{"compound": "Cd₂TeS", "space_group": "Pna2₁", "method": "HSEsol", "net magnetization [μB per atom]": 0.0}
{"compound": "CsAgCl₂ (cesium silver chloride)", "space_group": "P4/mbm", "method": "r²SCAN+rVV10", "calculated density [g/cm3]": 4.03, "decomposition energy ΔE_d (compound minus competing phases) [meV per atom]": 44, "atomisation energy per atom [eV per atom]": 3.12}
{"compound": "Mg₂TaN₃ (magnesium tantalum nitride)", "space_group": "C2/m", "method": "r²SCAN", "ε_∞ (r2SCAN)": 7.26}
{"compound": "Sr₂CoRuO₆ (strontium cobalt ruthenium oxide)", "space_group": "Cmc2₁", "method": "r²SCAN+U", "maximum magnetic moment on an individual atom [μB]": 1.49, "J_s [T]": 0.00, "min(E_non-FM) − E_FM [meV per magnetic atom]": -11}
{"compound": "Mn2CrBr6", "space_group": "Pnnm", "method": "r²SCAN+U+rVV10", "net magnetization [μB per atom]": 0.0}
{"compound": "Ba₂GaSbO₆", "space_group": "Fm3̄m", "method": "r²SCAN", "calculated density [g/cm3]": 7.13, "decomposition energy ΔE_d (compound minus competing phases) [meV per atom]": -7, "atomisation energy per atom [eV per atom]": 5.07}
{"compound": "LiBaP (lithium barium phosphide)", "space_group": "P6̄m2", "method": "r²SCAN+rVV10", "heat of formation [eV per atom]": -1.1}
{"compound": "BaNi2GeP", "space_group": "Pnma", "method": "r²SCAN+rVV10", "heat of formation [eV per atom]": -0.7}
{"compound": "Li₃OsO₄ (lithium osmium oxide)", "space_group": "C2/c", "method": "r²SCAN", "calculated density [g/cm3]": 6.36, "decomposition energy ΔE_d (compound minus competing phases) [meV per atom]": 6, "atomisation energy per atom [eV per atom]": 4.82}
{"compound": "Mn₂As₂O₇ (manganese(II) pyroarsenate)", "space_group": "C2/m", "method": "r²SCAN+U", "calculated density [g/cm3]": 4.41, "decomposition energy ΔE_d (compound minus competing phases) [meV per atom]": -14}
{"compound": "TlNO₂ (thallium(I) nitrite)", "space_group": "P3₁21", "method": "r²SCAN+rVV10", "shear modulus G [GPa]": 12, "Young's modulus E [GPa]": 31}
{"compound": "CuMn₄Cr₃F₂₀ (copper manganese chromium fluoride)", "space_group": "P1̄", "method": "r²SCAN+U", "remark": "the magnetic order is undecided", "maximum magnetic moment on an individual atom [μB]": 4.10, "J_s [T]": 0.88, "min(E_non-FM) − E_FM [meV per magnetic atom]": 2}